Task: estimate the r2SCAN+rVV10 result for NaNbS6(130) surface (#9).
Answer: surface energy 0.30 J m⁻²

Q: What does r²SCAN give for ThMnCo4(30-31) surface (#187)?
A: The surface energy is 1.97 J m⁻².